La4IrPtSe2 in P2/m by r2SCAN+rVV10 (remark: metallic, and in good metals electrons carry most of the heat) -> K/G 2.59, speed of longitudinal sound waves 3.69 km s⁻¹, transverse sound velocity 1.86 km s⁻¹, average sound velocity 2.09 km s⁻¹, Debye temperature θD 205 K, minimum lattice thermal conductivity 0.45 W/(m·K)
monoclinic WCdSr2O6 by DFT (r2SCAN) -> K/G 2.47, speed of longitudinal sound waves 5.52 km s⁻¹, transverse sound velocity 2.83 km s⁻¹, average sound velocity 3.17 km s⁻¹, Debye temperature θD 395 K, minimum lattice thermal conductivity 1.1 W/(m·K)
Ti2BaO5 in C2/m, #12 by DFT (r2SCAN) -> energy separation ΔE to the next valence band 0.30 eV
Zn2Na3KGe2 in Pm, #6 by DFT (r2SCAN) -> average Bader volume of K 21.9 Å^3, average Bader volume of Na 11.7 Å^3, average Bader volume of Zn 27.0 Å^3, average Bader volume of Ge 45.1 Å^3
Cu2VO7P in Cm, #8 by r2SCAN+U -> electric field gradient (EFG) Vzz at copper nuclei -17.1 ×10²¹ V/m², EFG asymmetry parameter η at the Cu site 0.09, magnitude of the Cu quadrupole coupling constant 91.2 MHz, Cu NQR frequency ν_NQR (highest line) 45.6 MHz, electric field gradient (EFG) Vzz at vanadium nuclei 4.72 ×10²¹ V/m², EFG asymmetry parameter η at the V site 0.48
Sc6AuS4 in Cmcm, #63 by DFT (r2SCAN) -> 5d orbital population per Au atom (occupied states) 9.5, occupied Au 5d band centre relative to EF -5.14 eV, 3d orbital population per Sc atom (occupied states) 1.9, occupied Sc 3d band centre relative to EF -2.85 eV, 3p orbital population per S atom (occupied states) 4.8, occupied S 3p band centre relative to EF -5.57 eV
Ga16Co3Sc4 in P4/mmm, #123 by DFT (r2SCAN) -> CIE L* 80, CIELAB a* -1, CIE 1976 b* coordinate 2, CIE 1976 a,b chroma 2
FeCr2SeS3 in Cm by hybrid DFT (HSE06) -> calculated band gap 1.32 eV
Pu2ScBr6 in C2/m, #12 by r2SCAN+rVV10 -> in-plane hole mass 4.2 m_0, hole DOS mass mdh 9.1 m_0, Nv at 300 K 6.9e+20 cm^-3, energy offset ΔE to the next same-spin valence band 0.07 eV
FrAt2 in C2/m, #12 by r2SCAN+rVV10 shifted to the HSE06 gap -> refractive index at 589 nm for light polarized at 45° to a 1.35, n (E ∥ b, λ = 589 nm) 1.85, refractive index (589 nm, 43° from c) 1.85
Pa2LiRbS5 in I4/mcm, #140 by DFT (r2SCAN) -> basal-plane hole effective mass 3.6 m_0
NpRb2F8 in I4/mmm, #139 by r2SCAN shifted to the HSE06 gap -> direct-transition absorption onset at α = 1 × 10⁴ cm⁻¹ 4.90 eV, calculated E_onset − Eg 1.64 eV, direct-transition absorption onset at α = 10 × 10⁴ cm⁻¹ 4.96 eV, linear absorption coefficient (direct transitions, 589 nm) 0.00 per μm, ideal PCE at 0.5 μm absorber thickness (direct transitions only) 0.1 %
RhPtF6 in C2, #5 by DFT (r2SCAN) -> average on-site plus induced spin moment μs per Pt 1 μB
Pb5Ge3O11 in P3, #143 by DFT (r2SCAN) -> dE_g/dP -99.3 meV/GPa, calculated dE_g/d ln V 3.72 eV, calculated V(∂Eg^dir/∂V) 3.72 eV, bulk modulus B 37.5 GPa; vs lab value: bulk modulus = 39.51 GPa (trigonal, single crystal, 298 K, Hill average of single-crystal constants, adiabatic, ultrasonic pulse)
CrCaTlCl6 in P-31c, #163 by r2SCAN+U+rVV10 shifted to the HSE06 gap -> ordinary refractive index at 589 nm 1.90, c-axis refractive index at 589 nm 1.91
Sc4SbTe2Se in P2/m, #10 by DFT (r2SCAN) -> unscreened free-carrier plasma energy ħω_p 3.24 eV, smallest eigenvalue of the unscreened plasma frequency tensor 2.72 eV, lowest plasmon energy 16.55 eV, opaque-surface solar absorptance α_sol 58 %, visible light transmittance of a 10 nm film 50 %, width of the photon-energy range with hyperbolic dispersion 0.00 eV